Simulation summary

According to GGA-PBEsol, a (0001) film of Rh3Si2 (thickness ~10 Å, Co replacing the outermost Rh atoms) has a magnetic moment of 0.13 μB per atom.

According to GGA-PBEsol, a (11-20)-oriented surface of FeNi (P-6m2) (t_film = 4.9 Å) has a magnetic moment of 1.77 μB per atom.

At the DFT-LDA level, AlB2-type chromium diboride shows a magnetic moment of 0.23 μB per atom.

According to r2SCAN meta-GGA, praseodymium(III) oxide (P-3m1) has a magnetic moment of 0.80 μB per atom.

At the GGA-PBE level, a (001) film of FeB (about 7 Å thick, with Al for the outermost B) shows a magnetic moment of 0.65 μB per atom.

According to GGA-PBE, Mn3Zn2LiO8 (R3m) has a magnetic moment of 0.57 μB per atom.

At the r2SCAN+rVV10 level, a (111)-oriented surface of L12 Pt3Mn (t_film = 6.7 Å) shows a magnetic moment of 1.24 μB per atom.

According to GGA-PBEsol, a sheet of FeNi3I4Br4 has a magnetic moment of 0.83 μB per atom.